{"compound": "Ba6Ni2O7Si", "space_group": "P1", "system": "small pair separation", "method": "PET-OMat-S (machine-learned potential)", "pair association energy (negative favors association) [eV]": -3.141}
{"compound": "Co3Fe6NiPt2", "space_group": "P4mm", "method": "PBEsol", "electronic density of states near the Fermi level (within about 0.4 eV) [states/eV per atom]": 0.916, "spin polarization near the Fermi level [%]": -51.85, "modulus of rigidity (Hill average) [GPa]": 92.67, "modulus of elasticity (Hill average) [GPa]": 243.7, "elastic tensor component C11 [GPa]": 344.7, "elastic tensor component C12 [GPa]": 113.5}
{"compound": "VW4O12", "space_group": "I4/mmm", "method": "r2SCAN", "lattice constant a [Å]": 7.528, "lattice parameter c [Å]": 7.264}
{"compound": "ordered GaAs0.75Sb0.25", "space_group": "I-42m", "method": "r2SCAN", "lattice constant a [Å]": 5.786, "lattice parameter c [Å]": 11.55}